{"formula": "Zr3Ni12In", "sg": "P-4m2, no. 115", "xc": "DFT (r2SCAN)", "remark": "the magnetic order is undecided", "net magnetization [Bohr magnetons per atom]": 0.05}
{"formula": "Sc2BrF5", "sg": "P4/mmm", "xc": "DFT (r2SCAN)", "net magnetization [Bohr magnetons per atom]": 0.00}
{"formula": "Sr2Sc5O9", "sg": "C2/m, no. 12", "xc": "DFT (r2SCAN)", "net magnetization [Bohr magnetons per atom]": 0.00}
{"formula": "La16Ni7VO24F16", "sg": "P1, no. 1", "xc": "r2SCAN+U", "remark": "the magnetic order is undecided", "net magnetization [Bohr magnetons per atom]": 0.02}
{"formula": "Li5Mo7Si4N18", "sg": "P3m1, no. 156", "xc": "DFT (PBEsol)", "net magnetization [Bohr magnetons per atom]": 0.00}
{"formula": "B3 strontium monotelluride", "xc": "DFT (r2SCAN)", "net magnetization [Bohr magnetons per atom]": 0.00}
{"formula": "MoTc2Ge", "sg": "Fm-3m, no. 225", "xc": "DFT (r2SCAN)", "net magnetization [Bohr magnetons per atom]": 0.00}
{"formula": "TaTeSe", "sg": "Cm, no. 8", "xc": "r2SCAN+D4", "net magnetization [Bohr magnetons per atom]": 0.00}